First-principles data

ordered Hf0.5Ti0.5Se2 (No. 10), at a pressure of 2 GPa
functional: vdW-DF2
volume per atom: 24.9 Å³ per atom

NiN (F-43m), on the lattice of MnN
functional: PBEsol
total magnetic moment per atom: 0.00 Bohr magnetons per atom